First-principles data

ωB97M-V//ωB97X-D3(BJ) predicts that the gas-phase dissociation SnMe3(OCH2CF3)⁻ → SnMe3 + OCH2CF3⁻ (remark: not checked against measurements; the ion is at best metastable; a dipole-bound anion wouldn't show in this basis) has a dissociation energy at 0 K of 1.29 eV. HSE06 on r2SCAN+rVV10 geometries predicts that sphalerite-type Al0.83Sc0.17N with Lu occupying 12.5% of the cation sublattice (zero pressure, one Al34Sc8Lu6N48 SQS) (remark: not checked against measurements) has an energy difference from the wurtzite phase, E − E_wurtzite of 106.8 meV per formula unit.